Simulation summary

formula & space group & system & method & remark & result \\
\hline
intermetallic Pd$_2$Ni & I4/mmm & neutral H interstitial (H$_{i}$), supercell of 27 atoms & DFT (PBEsol) & - & density of electronic states g(E) within roughly 0.4 eV on either side of the Fermi level 1.419 states/eV per atom; degree of spin polarisation around E$_F$ -46.81 %; net spin magnetisation per cell 11.96 μB; maximum local spin moment 0.848 μB \\
La$_4$SnPTe$_2$ & P2/m & neutral vacant La site (VLa) (next to 2 P, 1 Sn and 3 Te), supercell of 32 atoms & r2SCAN+SOC & - & density of electronic states g(E) within roughly 0.4 eV on either side of the Fermi level 0.252 states/eV per atom \\
Hf$_2$ZrTiSi$_8$ (hafnium zirconium titanium silicide) & C222 & - & DFT-LDA & - & density of electronic states g(E) within roughly 0.4 eV on either side of the Fermi level 0.353 states/eV per atom \\
intermetallic MnCoGa$_2$ & I4/mmm & neutral vacant Co site (VCo), supercell of 32 atoms & DFT (PBEsol) & - & density of electronic states g(E) within roughly 0.4 eV on either side of the Fermi level 0.723 states/eV per atom; degree of spin polarisation around E$_F$ -0.87 %; net spin magnetisation per cell 1.323 μB; maximum local spin moment 2.692 μB \\
TaW$_3$SSe$_7$ & Cm & - & rVV10 & doubtful: a reported test of magnetic order or of stability may not show what is said of it & density of electronic states g(E) within roughly 0.4 eV on either side of the Fermi level 0.311 states/eV per atom \\
HfPd$_4$Te$_5$Se$_5$ & P3m1 & - & rMGGAC & - & density of electronic states g(E) within roughly 0.4 eV on either side of the Fermi level 0.370 states/eV per atom \\
Ti3Nb3Rh4Cu4Al2 & Fmm2 & - & DFT-LDA & - & density of electronic states g(E) within roughly 0.4 eV on either side of the Fermi level 0.776 states/eV per atom \\
Sr$_2$RuCoSi$_2$ (strontium ruthenium cobalt silicide) & P-4m2 & - & r2SCAN+rVV10 & - & density of electronic states g(E) within roughly 0.4 eV on either side of the Fermi level 0.542 states/eV per atom \\
YCu2Zn3 & P6/mmm & Gd substituting for Y, 1 in 6 & vdW-DF2 & - & density of electronic states g(E) within roughly 0.4 eV on either side of the Fermi level 0.486 states/eV per atom; degree of spin polarisation around E$_F$ -6.20 %; net spin magnetisation per cell 7.19 μB; maximum local spin moment 6.790 μB \\
Pt$_4$S$_2$Se$_3$Te$_3$ & Pm & - & rev-vdW-DF2 & - & density of electronic states g(E) within roughly 0.4 eV on either side of the Fermi level 0.293 states/eV per atom \\
LaScGa6 & P4/mmm & Hg substituting for Ga (next to 8 Ga and 4 La), 1 in 24 & HSE12s & - & density of electronic states g(E) within roughly 0.4 eV on either side of the Fermi level 0.373 states/eV per atom \\
Ta$_2$PdSe$_6$ (tantalum palladium selenide) & C2/m & Bi atom occupying a Se lattice site (BiSe) (site 2 of 3), 1 of 18 replaced & rev-vdW-DF2 & - & density of electronic states g(E) within roughly 0.4 eV on either side of the Fermi level 0.292 states/eV per atom \\
ZrTaNbN (zirconium tantalum niobium nitride) & P4/nmm & - & r2SCAN+D3(BJ)-ATM & - & density of electronic states g(E) within roughly 0.4 eV on either side of the Fermi level 0.635 states/eV per atom; ΔE$_{mix}$ vs. P4/nmm ZrNb$_2$N and P4/nmm ZrTa$_2$N -0.649 meV/atom \\
CuGe$_3$As$_4$ & Pmn2$_1$ & Ga atom occupying an As lattice site (GaAs) (site 1 of 3), 1 of 16 replaced & vdW-DF2 & - & density of electronic states g(E) within roughly 0.4 eV on either side of the Fermi level 0.303 states/eV per atom \\
Hf$_3$Zn$_3$N (hafnium zinc nitride) & Fd-3m & Co atom occupying a Zn lattice site (CoZn) (12-fold site), 1 of 12 replaced & HISS & - & density of electronic states g(E) within roughly 0.4 eV on either side of the Fermi level 0.430 states/eV per atom \\
intermetallic CoAl$_4$ & I4/mmm & - & HISS & - & density of electronic states g(E) within roughly 0.4 eV on either side of the Fermi level 0.303 states/eV per atom \\
intermetallic MoRhPt & I4mm & - & OFR2 & - & density of electronic states g(E) within roughly 0.4 eV on either side of the Fermi level 0.776 states/eV per atom \\
PoSe$_3$ & Im-3m & - & r2SCAN+rVV10 & doubtful: the k-mesh, or the interpolation on it, may be too coarse & density of electronic states g(E) within roughly 0.4 eV on either side of the Fermi level 0.408 states/eV per atom \\
intermetallic Mg$_4$YCu$_2$ & R-3m & neutral vacant Y site (VY), supercell of 28 atoms & DFT (PBEsol) & - & density of electronic states g(E) within roughly 0.4 eV on either side of the Fermi level 0.464 states/eV per atom \\
Pt3NiAl4 & P4/mmm & - & AM05 & - & density of electronic states g(E) within roughly 0.4 eV on either side of the Fermi level 0.388 states/eV per atom \\
intermetallic NbRh & Pmma & - & DFT (PBEsol) & - & density of electronic states g(E) within roughly 0.4 eV on either side of the Fermi level 0.873 states/eV per atom \\
SrNiSnGe2 & I4mm & neutral Sn-on-Ge antisite, 25-atom cell & r2SCAN meta-GGA & - & density of electronic states g(E) within roughly 0.4 eV on either side of the Fermi level 0.346 states/eV per atom \\
Zr$_3$Nb$_2$CN$_4$ & Cm & neutral vacant Zr site (VZr) (site 2 of 3), supercell of 30 atoms & r2SCAN+SOC & - & density of electronic states g(E) within roughly 0.4 eV on either side of the Fermi level 0.277 states/eV per atom \\
Sc$_5$SbSe$_5$ & C2/m & - & TM & - & density of electronic states g(E) within roughly 0.4 eV on either side of the Fermi level 0.378 states/eV per atom \\
intermetallic ZrCu$_2$Ga & Fm-3m & Si atom occupying a Ga lattice site (SiGa), 1 of 8 replaced & DFT-LDA & - & density of electronic states g(E) within roughly 0.4 eV on either side of the Fermi level 0.313 states/eV per atom \\
Ca3Ru4Ga4 & I-43m & - & HSE06 hybrid DFT & - & density of electronic states g(E) within roughly 0.4 eV on either side of the Fermi level 0.414 states/eV per atom \\
intermetallic NiCu$_8$Al$_3$ & C2 & Li atom occupying a Cu lattice site (LiCu) (site 5 of 5), 1 of 32 replaced & vdW-DF2 & - & density of electronic states g(E) within roughly 0.4 eV on either side of the Fermi level 0.337 states/eV per atom \\
intermetallic Ca$_4$IrZn & C2/c & - & DFT-LDA & - & density of electronic states g(E) within roughly 0.4 eV on either side of the Fermi level 0.602 states/eV per atom \\
HgGeTe & P3m1 & neutral vacant Hg site (VHg), supercell of 27 atoms & HISS & - & density of electronic states g(E) within roughly 0.4 eV on either side of the Fermi level 0.080 states/eV per atom \\
Y8GeAs4S3 & R-3m & neutral B interstitial, 32-atom cell & DFT-LDA & - & density of electronic states g(E) within roughly 0.4 eV on either side of the Fermi level 0.256 states/eV per atom \\
Zr$_2$N (zirconium nitride) & I4$_1$/amd & - & r2SCAN meta-GGA & - & density of electronic states g(E) within roughly 0.4 eV on either side of the Fermi level 0.412 states/eV per atom \\
GeSe & Amm2 & - & rev-vdW-DF2 & - & density of electronic states g(E) within roughly 0.4 eV on either side of the Fermi level 0.117 states/eV per atom \\